First-principles data

r2SCAN meta-GGA run on CdTi (Pm-3m), no spin finished: density = 7.21 g/cm³, cohesive energy = 2.81 eV/atom, states at Fermi level = 0.27 per eV per atom
r2SCAN meta-GGA run on AuSnSr (P6_3/mmc) finished: density = 7.83 g/cm³, energy above competing phases = 57 meV/atom, cohesive energy = 3.58 eV/atom, states at Fermi level = 0.37 per eV per atom
r2SCAN meta-GGA run on SrAlSbTe4 (Pmma) finished: volume = 36.4 Å³ per atom
r2SCAN meta-GGA run on OsV2W (Fm-3m) finished: energy of formation = -0.30 eV per atom
DD-r2SCANH with spin-orbit coupling run on InMg3NaTe5 (P3m1) finished: excess of the least direct gap over the band gap by DD-r2SCANH = 0.19 eV
r2SCAN meta-GGA run on AlCdCsSe3 (C222_1) finished: volume = 33.4 Å³ per atom
r2SCAN meta-GGA run on Pb2SmTl (Cmcm) finished: energy of formation = -0.37 eV per atom
r2SCAN meta-GGA run on GeLi17Sn2 (R-3m) finished: volume = 17.9 Å³ per atom
r2SCAN meta-GGA run on hafnia (P4_2/nmc) finished: energy of formation = -3.79 eV per atom [observed: HfO2 (phase not stated): formation enthalpy = -266 kcal/mol (298 K)]
r2SCAN meta-GGA run on HfLuNbO6 (Cm) finished: volume = 11.6 Å³ per atom
HSE06 hybrid DFT run on F6Ge2Mg (P2_1/c) finished: calculated band gap = 6.00 eV
r2SCAN meta-GGA run on Ba2LaFeS5 (Fmmm) finished: largest atomic moment = 3.52 μB, magnetisation = 0.00 T, lead of parallel spins over the best other order = -21 meV per magnetic atom